monoclinic Ga2O3, C–Li complex (C_{O}–Li_{i})
functional: HSE
remark: the host may rearrange around C_O–Li_i(+4)
total magnetization for charge state q = +4: 1 Bohr magnetons

Ba2ZnO3 (C2/c), N-on-O substitution (N_{O}), at (0, 0.41, 0.25) on a 4e lattice site
functional: HSE
charge-state transition level (+/0) referenced to the VBM: 0.71 eV
charge-state transition level (+/0) under the CBM: 3.70 eV
charge-state transition level (0/-) referenced to the VBM: 1.99 eV
charge-state transition level (0/-) under the CBM: 2.42 eV

TaVO5 (P4/n), (001) surface, ending in O (out of 5 O) over Ta, 4 O (out of 5 O) and 2 V, from the bulk band edges
functional: HSE
electron affinity χ: 6.7 eV

K3Au3Sb2 (R-3m), Ba-on-Au substitution (Ba_{Au})
functional: DD-RSH-CAM
remark: further charges may be stable
charge-state transition level (+/0) referenced to the VBM: 1.56 eV
charge-state transition level (+/0) under the CBM: 0.01 eV

BaTiO3 (C2221), (110) surface, ending in BaO (out of Ba2Ti2O2) over 2 O, BaTi2O (out of Ba2Ti2O2) and 4 O, from the bulk band edges
functional: r²SCAN
VBM depth below vacuum: 4.4 eV

cubic Sc2O3 (Ia-3), interstitial Mg
functional: HSE
remark: further charges may be stable
charge-state transition level (2+/+) referenced to the VBM: 4.82 eV
charge-state transition level (2+/+) under the CBM: 0.90 eV
charge-state transition level (+/0) referenced to the VBM: 5.14 eV
charge-state transition level (+/0) under the CBM: 0.58 eV

Cr0.75Nb2.25B4 (Immm), substitutionally disordered alloy
functional: r²SCAN
mixing enthalpy ΔH_mix: 47.8 meV/atom
regular-solution interaction parameter: 0.594 eV per shared site
density ρ: 6.90 g/cm^3
deviation from Vegard's law, (V − V_Vegard)/V_Vegard: 1.6 %

K4GeSe4 (P-43n), Ba-on-K substitution (Ba_{K}), 24i position, fractional coordinates 0.09, 0.35, 0.87
functional: r²SCAN+rVV10 with HSE06 band edges
number of unpaired electrons in the +1 charge state: 0.00
number of unpaired electrons in the 0 charge state: 1

KHfS2F (P21/m), vanadium-on-Hf substitution
functional: HSE
charge-state transition level (+/0) referenced to the VBM: 0.34 eV
charge-state transition level (+/0) under the CBM: 2.41 eV
charge-state transition level (0/-) referenced to the VBM: 1.12 eV
charge-state transition level (0/-) under the CBM: 1.63 eV
charge-state transition level (-/2-) referenced to the VBM: 2.74 eV
charge-state transition level (-/2-) under the CBM: 0.01 eV

ordered Sc0.125Al0.875N (Cm), Cr-on-Sc substitution (Cr_{Sc}), at the chemical potential limit most favorable to the defect
functional: r²SCAN with HSE06 band edges
E_form (EF at midgap): -0.07 eV

Ba3Sc(CO3)F7 (Cmcm), (221)-oriented surface, F-terminated, with O beneath, from the bulk band edges
functional: HSE
electron affinity χ: 0.6 eV

stannite Cu2ZnGeS4 (I-42m), S-site vacancy (V_{S}), at the chemical potential limit most favorable to the defect
functional: r²SCAN with HSE06 band edges
E_form (EF at midgap): 1.75 eV